Computed values

We ran r2SCAN on Mg$_{2}$La$_{3}$In$_{4}$ (C2/m) and found that its lattice constant a is 11.78 Å, its lattice constant b is 4.979 Å, its lattice constant c is 9.541 Å, its density is 5.930 g/cm³, its mean distance to the nearest neighbour is 3.039 Å and its β of the conventional cell is 112.3 °.
When a neutral zinc monovacancy in Ti$_{3}$ZnO (Cmcm) (supercell size: 30 atoms) is calculated with r2SCAN, the mean outward shift of the defect site's first shell of neighbours is -0.045 Å and the largest shift of a host atom is 0.081 Å.
We ran r2SCAN+rVV10 on a neutral sodium-on-chromium antisite defect in NaCrSi$_{2}$O$_{6}$ (C2/c) (supercell size: 40 atoms) and found that its net spin moment of the cell is 7 μB and its largest spin moment on one atom is 2.249 μB.
We ran HSE06 on the (010) surface plane of SrGaSb (Pnma) (film 9.7 angstroms in thickness) (remark: doubtful: it includes the strain energy of another functional's geometry) and found that its surface energy is 0.67 J/m2.
We ran PBEsol on a substitutional manganese impurity at the nickel site in CoNi$_{2}$Sn$_{4}$ (R$\bar{3}$m) (1/8 substitution) and found that its substitution energy is 1.04 eV.
We ran PBEsol on a neutral Sc interstitial in CaSc2In9 (P4/mmm) (24-atom cell, from the pure elements) and found that its formation energy is 1.99 eV.
We ran PBEsol on a substitutional yttrium impurity at the uranium site in cubic Laves phase UIr$_{2}$ (1/8 substitution) (remark: doubtful) and found that its net spin moment of the cell is 7.604 μB.
We ran r2SCAN on the (110) surface plane of NbMo$_{2}$ (I4/mmm) (film 11.2 angstroms in thickness) and found that its surface energy is 2.86 J/m2.